Calculated properties

r²SCAN gives Sr2Pt7Al12 [P-6, #174] an intraband plasma frequency of 3.59 eV, a square root of the mean-square Fermi velocity of 4.92 ×10⁵ m/s, a product of resistivity and mean free path of 20.4 ×10⁻¹⁶ Ω m², a minimum plasma frequency of 2.37 eV, a Drude plasma energy (maximum over directions) of 5.25 eV and a best-axis ρλ of 10.8 ×10⁻¹⁶ Ω m².
r²SCAN gives NaIr4P12 [Im-3] an intraband plasma frequency of 1.71 eV, a square root of the mean-square Fermi velocity of 1.78 ×10⁵ m/s and a product of resistivity and mean free path of 35.2 ×10⁻¹⁶ Ω m².
r²SCAN predicts that HfTi2Zn [P4/mmm, #123] has an enthalpy of formation of -0.09 eV/atom.
r²SCAN predicts that LaInGe2 [P42mc] has a bulk modulus of 60 GPa.
r²SCAN gives Hf3AuC [Cmcm, #63] a DOS at the Fermi level of 0.43 per eV per atom.
r²SCAN gives LaMgCuAg [F-43m, #216] an intraband plasma frequency of 4.89 eV, a square root of the mean-square Fermi velocity of 4.07 ×10⁵ m/s and a product of resistivity and mean free path of 9.68 ×10⁻¹⁶ Ω m².
r²SCAN predicts that Y2Pd3AuSi4 [P-4m2, #115] has an Im ε_inter at ħω = 3 eV of 9.8 and an Im ε_inter at ħω = 5 eV of 7.3.
r²SCAN predicts that L12 VCo3 has an enthalpy of formation of -0.04 eV/atom.